{"compound": "bare Pd(111) surface", "system": "surface Pd atom (bonded to H and 9 Pd; level with the adsorbate-free surface's top heavy atom; one of 2 alike) beside reacted SiH(NMe2)3 (split into C6H18N3Si (on Pd) and H (on Pd)), adsorbed at a surface density of 0.95 × 10¹⁴ per cm²", "method": "r2SCAN ΔSCF on r2SCAN+rVV10 geometries", "remark": "its lab check passed, but had no case like this; other products may be lower", "Pd 3d5/2 binding energy (referenced to the Fermi level, calibrated to one measured line) [eV]": 335.13, "Pd 3d5/2 CLS relative to the substrate component [eV]": 0.05, "Pd 3d5/2 CLS in the initial-state approximation, relative to the substrate peak [eV]": -0.28, "final-state contribution to the Pd 3d5/2 core-level shift relative to the substrate peak [eV]": 0.33}